First-principles data

* CaIrFeGe2 [I-4m2], (100) surface, 8.1 Å film: DFT (r2SCAN) density of states within about 0.2 eV of the Fermi level 0.398 states/eV per atom, spin polarisation near the Fermi level 14.46 %, largest spin moment on one atom 2.664 μB
* ordered Cd0.5Hg0.5S [R-3m], (10-10) face, 5.9 Å thin film: DFT (r2SCAN) surface energy 0.33 J/m²
* ordered Ba0.875Ca0.125 [Fm-3m], neutral barium-on-calcium antisite defect (BaCa), 32-atom supercell, Ba-rich conditions: DFT (r2SCAN) defect formation energy 0.21 eV
* AgCuO2 [P21/c], (001) surface, 7.2 Å film: HISS+SOC theoretical band gap 0.00 eV
* Cu2 H2 Na1 O10 Se2 [C2/m], neutral oxygen vacancy defect (VO) (site 1 of 4), 34-site supercell: DFT (r2SCAN) (remark: doubtful) net spin moment of the cell 1.996 μB
* Ge1 La6 Te5 [C2/m], (010) face, 6.7 Å thin film: r2SCAN+rVV10 work function 2.84 eV
* Al1 Ni6 Ti5 [Immm], (001) face, 12.0 Å thin film: DFT (r2SCAN) mean distance to the nearest neighbour 2.481 Å, distance between the film's outermost nuclei 10.24 Å, shortest distance between two atoms 2.406 Å
* Ag1 S1 Sr1 Te2 Y1 [Cmcm], neutral yttrium vacancy defect (VY), 36-site supercell, all Δμ = 0 relative to the elemental phases: hybrid DFT (HSE06) (remark: doubtful: it includes the strain energy of another functional's geometry) defect formation energy 6.82 eV